r2SCAN gives SbTiZr (space group I4/mmm) a ρλ along the worst axis of 60.5 ×10⁻¹⁶ Ω m².